First-principles data

When In4GaAsSb4 [R3m] is calculated with optB86b-vdW, the density of states N(E) averaged over approximately E_F ± 0.2 eV is 0.054 states/eV per atom.

When SrAg2SeTe [P3m1] is calculated with HSE06 hybrid DFT, the atomic volume is 27.3 Å³ per atom.

We ran optB86b-vdW on ScAl3AsS3 [Immm] (remark: doubtful: it includes the strain energy of another functional's geometry) and found that its ΔH_mix relative to Sc4AsS3 (I4/mmm) and Al4AsS3 (I4/mmm) is 88.70 meV per atom.

We ran DFT (PBEsol) on IrRuO4 [Cmmm] (1 + 1 superlattice) and found that its Poisson's ratio ν_H in the Hill approximation is 0.341, its longitudinal sound speed in the polycrystalline material is 6.736 km/s, its shear sound speed (polycrystalline) is 3.307 km/s and its Debye temperature (elastic) is 506.7 K.

We ran MACE-MPA-0 (machine-learned potential) on Ta2Au3 [P4/nmm] (remark: without LO-TO splitting) and found that its top zone-centre optical mode is 142 cm⁻¹.

We ran PET-OMAD-S (machine-learned potential) on IrNi [R-3m] and found that its atomic volume is 12.4 Å³ per atom.

When CdGa2PbAs4 [I-42m] is calculated with MACE-MPA-0 (machine-learned potential), the lowest zone-centre optic mode frequency (negative when imaginary) is 46.34 cm⁻¹.

When Ti5TaSb2 [P-4m2] is calculated with DFT (PBEsol), the density of states N(E) averaged over approximately E_F ± 0.2 eV is 1.551 states/eV per atom, the elastic stiffness c11 is 234.0 GPa, the elastic stiffness c12 is 99.49 GPa, the elastic stiffness c13 is 89.68 GPa, the elastic stiffness c33 is 242.8 GPa and the elastic stiffness c44 is -7.07 GPa.

When K2SF4Cl2 [I4/m] is calculated with HSE03, the calculated minimum vertical band gap is 2.781 eV.

We ran r2SCAN meta-GGA on InGaAl4N3P3 [Cm] (+3% uniaxial strain along [100], other dimensions held) and found that its average distance from each atom to its closest neighbor is 2.064 angstrom, its minimum first-shell coordination distance d_min of In is 2.221 angstrom and its maximum first-shell In–neighbour separation r_max is 2.535 angstrom.

When orthorhombic SrCuO2 (-1% biaxial strain in the (010) plane) is calculated with r²SCAN+SOC (remark: doubtful: a missing or small moment may come from starting with too little spin, or none), the density of states N(E) averaged over approximately E_F ± 0.2 eV is 0.169 states/eV per atom.

We ran r²SCAN+D3(BJ) on stibnite antimony sulfide [Pnma] (+1.5% biaxial strain in the (001) plane) and found that its energy relative to the unstrained structure is 2.228 meV per atom and its mean biaxial stress (tension positive) is 0.946 GPa.

We ran DFT (PBEsol) on NaLiSrBr4 [Cm] (at 3 GPa) and found that its atomic volume is 26.0 Å³ per atom.

When NaAlAsH [P63mc] is calculated with PET-MAD-S 1.6 (machine-learned potential), the bulk modulus is 37 GPa.

We ran r2SCAN meta-GGA on LuAg2Al [Fm-3m] and found that its e-ph coupling constant is 0.453 and its electronic mean free path ℓ at 300 K is 7.754 nm.

When Ni6CoSb [P-6m2] is calculated with HSE06 hybrid DFT, the calculated band gap is 0.00 eV.